DFT results

α-quartz SiO2 in P3221, C on Si's site next to F on O's site, charge 0, C1 symmetry, atom: the defect's F, with 1 Si as neighbours
functional: r²SCAN
highest single-atom vibrational wavenumber with all other atoms frozen: 728 cm⁻¹
second-highest vibrational wavenumber from the single-atom partial Hessian (all other atoms frozen): 233 cm⁻¹
Einstein wavenumber along the softest principal axis (all other atoms fixed): 228 cm⁻¹

monoclinic HfO2 in P2_1/c, Si_Hf–F_O complex, charge +1, at a 3-fold site of O, C1 symmetry, atom: the defect's Si, with 5 O as neighbours
functional: RPBE at r2SCAN's lattice
highest single-atom vibrational wavenumber with all other atoms frozen: 525 cm⁻¹

sapphire (Al2O3), H_i–Ge_Al complex, charge -2, C3 symmetry, atom: the defect's H, with 1 Ge and 1 Al as neighbours
functional: r²SCAN
highest single-atom vibrational wavenumber with all other atoms frozen: 2431 cm⁻¹
second-highest vibrational wavenumber from the single-atom partial Hessian (all other atoms frozen): 1187 cm⁻¹
Einstein wavenumber along the softest principal axis (all other atoms fixed): 1182 cm⁻¹

beta-Si3N4, P_Si–P_Si complex, charge -2, C1 symmetry, atom: the defect's P, with 4 N as neighbours
functional: r²SCAN
remark: further local modes may be missing
highest single-atom vibrational wavenumber with all other atoms frozen: 760 cm⁻¹
second-highest vibrational wavenumber from the single-atom partial Hessian (all other atoms frozen): 583 cm⁻¹
Einstein wavenumber along the softest principal axis (all other atoms fixed): 562 cm⁻¹

diamond cubic Si, O_Si, charge 0, C2v symmetry, atom: the defect's O, with 2 Si as neighbours
functional: r²SCAN
highest single-atom vibrational wavenumber with all other atoms frozen: 757 cm⁻¹
second-highest vibrational wavenumber from the single-atom partial Hessian (all other atoms frozen): 298 cm⁻¹
Einstein wavenumber along the softest principal axis (all other atoms fixed): 210 cm⁻¹

4H-SiC, pair made of a vanadium atom occupying a Si lattice site and Si on the C site, 4H polytype, charge +2, Cs symmetry, atom: the defect's Si, with 3 C and 1 V as neighbours
functional: r²SCAN
highest single-atom vibrational wavenumber with all other atoms frozen: 675 cm⁻¹
second-highest vibrational wavenumber from the single-atom partial Hessian (all other atoms frozen): 412 cm⁻¹
Einstein wavenumber along the softest principal axis (all other atoms fixed): 320 cm⁻¹

diamond-cubic Ge, C_i, at the measured lattice, charge 0, Cs symmetry, atom: the defect's C, with 3 Ge as neighbours
functional: r²SCAN
remark: the ground state's spin is unsure
highest single-atom vibrational wavenumber with all other atoms frozen: 708 cm⁻¹
second-highest vibrational wavenumber from the single-atom partial Hessian (all other atoms frozen): 706 cm⁻¹
Einstein wavenumber along the softest principal axis (all other atoms fixed): 243 cm⁻¹

monoclinic Ga2O3, H_i–Si_Ga complex, charge 0, at a 4-fold site of Ga, C1 symmetry, atom: the defect's Si, with 1 H and 4 O as neighbours
functional: r²SCAN
highest single-atom vibrational wavenumber with all other atoms frozen: 590 cm⁻¹
second-highest vibrational wavenumber from the single-atom partial Hessian (all other atoms frozen): 566 cm⁻¹
Einstein wavenumber along the softest principal axis (all other atoms fixed): 536 cm⁻¹

InGaZnO4 in P2/m, O_i–Si_Ga complex, Ga and Zn ordered in rows, charge -1, C1 symmetry, atom: the defect's O, with 1 Si, 1 Ga and 1 Zn as neighbours
functional: r²SCAN
highest single-atom vibrational wavenumber with all other atoms frozen: 824 cm⁻¹
second-highest vibrational wavenumber from the single-atom partial Hessian (all other atoms frozen): 558 cm⁻¹
Einstein wavenumber along the softest principal axis (all other atoms fixed): 323 cm⁻¹

monoclinic ZrO2, Nb_Zr–N_O complex, charge 0, at a 4-fold site of O, C1 symmetry, atom: the defect's N, with 1 Nb, 3 Zr and 4 O as neighbours
functional: RPBE at r2SCAN's lattice
highest single-atom vibrational wavenumber with all other atoms frozen: 673 cm⁻¹

wurtzite AlN in P63mc, Ti on Al's site next to interstitial H, charge 0, Cs symmetry, atom: the defect's H, with 1 Ti and 2 Al as neighbours
functional: r²SCAN
highest single-atom vibrational wavenumber with all other atoms frozen: 1814 cm⁻¹
second-highest vibrational wavenumber from the single-atom partial Hessian (all other atoms frozen): 1435 cm⁻¹
Einstein wavenumber along the softest principal axis (all other atoms fixed): 1233 cm⁻¹

Si2N2O in Cmc21, C on N's site next to C on N's site, charge 0, C1 symmetry, atom: one of the defect's two C, with 3 Si as neighbours
functional: PBEsol at r2SCAN's lattice
highest single-atom vibrational wavenumber with all other atoms frozen: 899 cm⁻¹